{"formula": "monoclinic HfO₂", "case": "tantalum at an interstitial site (Taᵢ), total magnetization (μB): 1 for q = 0, 0 for q = -1", "xc": "HSE06", "remark": "such barriers missed their lab check, and real ones can be far lower", "height of the crossing point above the initial-state minimum in the configuration coordinate diagram, electron capture at q = 0 [eV]": 0.00, "electron capture barrier from Marcus theory (initial charge state 0) [eV]": 0.00}